First-principles data

Crystal, Space group, Functional, Result
Cr2C, Pnnm, r2SCAN meta-GGA, elastic constant (C11) 211 GPa; elastic constant (C12) 98.7 GPa; elastic constant (C13) 46.0 GPa; elastic constant (C22) 328 GPa; elastic constant (C23) 55.2 GPa; elastic constant (C33) 250 GPa
Mo13O33, "P1, triclinic", r2SCAN+U, hole mass (at 2° from a) 2.5 m_e; hole mass (at 4° from the normal to the ac plane) 16 m_e; hole mass (at 2° from the normal to the ab plane) 29 m_e
Ag2Cu2Cl5, "P2_1/m, monoclinic", r2SCAN+U+rVV10, "electrons per atom (filled shells, Ag 4d) 9.9; band centre from the valence band top (filled shells, Ag 4d) -2.26 eV; electrons per atom (filled shells, Cu 3d) 9.6; band centre from the valence band top (filled shells, Cu 3d) -2.85 eV; electrons per atom (filled shells, Cl 3p) 5.6; band centre from the valence band top (filled shells, Cl 3p) -3.20 eV"
La5PSe4, "I4/mmm, tetragonal", r2SCAN+rVV10, interband ε2 (3 eV) 3.0; interband ε2 (5 eV) 7.0